Within HSE06 on r2SCAN+rVV10 geometries, tetragonal Hf₀.₅Zr₀.₅O₂:Sc,P (P42/nmc, 3.12% Sc and 3.12% P relative to all cations) (fully relaxed Hf₁₅Zr₁₅ScPO₆₄ supercell, one special quasi-random structure) (remark: not checked against measurements) is found to have a highest filled level relative to the polar Pca21 phase's (aligned at the anions) of -0.25 eV and a lowest empty level relative to the polar Pca21 phase's (aligned at the anions) of 0.13 eV. Within HSE06 on r2SCAN+rVV10 geometries, orthorhombic antipolar Hf₀.₅Zr₀.₅O₂ (space group No. 61, Pbca) containing yttrium on 3.12% and phosphorus on 3.12% of its cation sites (fully relaxed Hf₁₅Zr₁₅YPO₆₄ supercell, one special quasi-random structure) (remark: not checked against measurements) is found to have a highest filled level relative to the polar Pca21 phase's (aligned at the anions) of 0.01 eV and a lowest empty level relative to the polar Pca21 phase's (aligned at the anions) of -0.07 eV. Pbca ZrO₂ doped with 3.12% Sr on the cation sublattice, with 1.56% charge-compensating plus 3.12% uncompensated vacancies on the O sublattice (fully relaxed Zr₃₁SrO₆₁ supercell, one special quasi-random structure) was studied in HSE06 on r2SCAN+rVV10 geometries (remark: not checked against measurements), where its highest filled level relative to the polar Pca21 phase's (aligned at the anions) equals 0.38 eV and its lowest empty level relative to the polar Pca21 phase's (aligned at the anions) equals 0.13 eV. Within HSE06 on r2SCAN+rVV10 geometries, Y/V co-doped orthorhombic Pbcn HfO₂ with 9.38% Y and 9.38% V on the cation sites (fully relaxed Hf₂₆Y₃V₃O₆₄ supercell, one special quasi-random structure) (remark: not checked against measurements) is found to have a highest filled level relative to the polar Pca21 phase's (aligned at the anions) of -0.20 eV and a lowest empty level relative to the polar Pca21 phase's (aligned at the anions) of 0.07 eV. monoclinic (P21/c) ZrO2 with Tb on 12.5% of the cation sites and compensating vacancies on 3.12% of the O sites (stress-free, one quasi-random Zr28Tb4O62 cell) was studied in HSE06 on r2SCAN+rVV10 geometries (remark: not checked against measurements; a more distorted form of the stress-free polar phase is lower; 4f levels left out), where its highest filled level relative to the polar Pca21 phase's (aligned at the anions) equals -0.05 eV and its lowest empty level relative to the polar Pca21 phase's (aligned at the anions) equals 0.04 eV. tetragonal HfO₂:Sr,Mo (P42/nmc, 6.25% Sr and 6.25% Mo relative to all cations) (fully relaxed Hf₂₈Sr₂Mo₂O₆₄ supercell, one special quasi-random structure) was studied in HSE06 on r2SCAN+rVV10 geometries (remark: not checked against measurements; the tetragonal cell is distorted, and is tetragonal only on average), where its highest filled level relative to the polar Pca21 phase's (aligned at the anions) equals 0.02 eV and its lowest empty level relative to the polar Pca21 phase's (aligned at the anions) equals 0.32 eV. antipolar orthorhombic Hf₀.₅Zr₀.₅O₂ (space group Pbca) in which lanthanum substitutes for 6.25% of the cations and hydrogen for 3.12% of the anions (fully relaxed Hf₁₅Zr₁₅La₂O₆₂H₂ supercell, one special quasi-random structure) was studied in HSE06 on r2SCAN+rVV10 geometries (remark: not checked against measurements), where its highest filled level relative to the polar Pca21 phase's (aligned at the anions) equals -0.03 eV and its lowest empty level relative to the polar Pca21 phase's (aligned at the anions) equals -0.17 eV.